CCSD(T)//ωB97X-D3(BJ) gives the gas-phase dissociation MoCl2(NMe2) → MoCl(NMe2) + Cl (remark: not checked against measurements) a bond dissociation energy at 0 K of 4.27 eV.

rev-vdW-DF2 on r2SCAN+rVV10 geometries gives the reaction Si-O + H2 → Si-H + H-O of one molecule with one Si-O bond in amorphous phase of Si2N2O (attack on Si bonded to 1 O and 3 N, cleaving one 1.64 Å bond to O that bridges 2 Si at 115°, site chosen for low TS energy) (remark: not checked against measurements; a learned potential made the glass) an energy of the molecule beside the bond before it reacts (relative to the free gas and the empty glass) of 0.03 eV.